Calculated properties

| crystal | space group | system | functional | result |
|---|---|---|---|---|
| cubic MgZrIrIn | F-43m | H_i defect | r²SCAN with HSE06 band edges | E(+/0) - E_VBM 1.09 eV; donor ionization energy (+/0) 0.01 eV |
| (10-10)-oriented rhombohedral PbPtF6 surface | R-3m | F termination above 2 F and PbPt | r2SCAN | offset of occupied surface levels above the VB edge 0.55 eV; isotropic surface stress f (tensile positive) 0.6 N/m |